First-principles data

| compound | case | functional | remark | result |
|---|---|---|---|---|
| an O vacancy in amorphous In-Ga-Zn oxide (In:Ga:Zn = 2:1:2) | 161-atom sample no. 2 | r²SCAN + transition-state theory | a learned potential made the glass; not checked against measurements | log₁₀(D₀ / cm² s⁻¹) for charge state +2, 100–400 °C -1.5 |
| H interstitial in amorphous In-Ga-Zn-O (In:Ga:Zn = 2:2:1) | 168-atom supercell, sample 5 | HSE06 (relaxed in HSE06) + transition-state theory with r²SCAN prefactors | a learned potential made the glass; the activation energy is too high, to judge by measurements | log₁₀(D₀ / cm² s⁻¹) for charge state +1, 100–400 °C -0.7 |
| interstitial H in amorphous In-Zn oxide (In:Zn = 2:1) | 168-atom sample no. 6 | HISS + transition-state theory with r²SCAN prefactors | a learned potential made the glass; the activation energy is too high, to judge by measurements; corrected for the glass's own relaxation | log₁₀(D₀ / cm² s⁻¹) for charge state +1, 100–400 °C -1.6 |
| oxygen vacancy, low-density amorphous InGaZnO4, 4.75 g/cc | 168-atom supercell, sample 2 | DD-PBE0 + transition-state theory with r²SCAN prefactors | a learned potential made the glass; not checked against measurements | log₁₀(D₀ / cm² s⁻¹) for charge state +2, 100–400 °C 0.1 |